Calculated properties

crystal & space group & functional & result \\
\hline
lanthanum rhodium palladium germanide La3Rh2Pd2Ge4 & Immm & r²SCAN & wavelength of the dip in R(λ) 560 nm; reflectance R(λ_dip) 40 % \\
intermetallic Ca2Cu5Au12 & R-3m & r²SCAN & interband contribution to ε2 at 0.5 eV 89; interband contribution to ε2 at 0.75 eV 38; interband contribution to ε2 at 1 eV 23; interband contribution to ε2 at 1.25 eV 22; interband contribution to ε2 at 1.5 eV 17; interband contribution to ε2 at 2 eV 7.9 \\
silver zinc antimonide Ag6ZnSb & P-1 & r²SCAN & average Bader charge of Ag -0.05 e; average Bader charge of Zn 0.32 e; average Bader charge of Sb -0.02 e \\
Sr2Cu3In & Fmmm & r²SCAN & interband contribution to ε2 at 0.5 eV 85; interband contribution to ε2 at 0.75 eV 40; interband contribution to ε2 at 1 eV 23; interband contribution to ε2 at 1.25 eV 24; interband contribution to ε2 at 1.5 eV 21; interband contribution to ε2 at 2 eV 7.2 \\
actinium rhodium bromide Ac2RhBr & R-3m & r2SCAN+rVV10 & average Bader volume per Ac atom 29.5 Å3; average Bader volume per Rh atom 33.4 Å3; average Bader volume per Br atom 38.7 Å3 \\
TaNbMo2 & F-43m & r²SCAN & average Bader volume per Ta atom 16.5 Å3; average Bader volume per Nb atom 15.3 Å3; average Bader volume per Mo atom 17.4 Å3 \\
lithium niobium oxide Li7Nb8O24 & P1 & r²SCAN & electron density-of-states effective mass 7.1 m_0; effective conduction band density of states (300 K) 4.8e+20 per cm³; CB1–CB2 separation within the CBM spin channel 2.58 eV; separation between the spin-up and spin-down conduction band minima 2.62 eV; effective mass (holes) 7.6 m_0; m*_DOS,h 5.7 m_0 \\
lanthanum gold arsenide LaAu4As & F-43m & r²SCAN & 5d orbital population per La atom (occupied states) 2.0; centre of gravity of the occupied La 5d states with respect to the Fermi energy -3.86 eV; 4f orbital population per La atom (occupied states) 0.2; centre of gravity of the occupied La 4f states with respect to the Fermi energy -2.65 eV; 5d orbital population per Au atom (occupied states) 9.7; centre of gravity of the occupied Au 5d states with respect to the Fermi energy -4.82 eV \\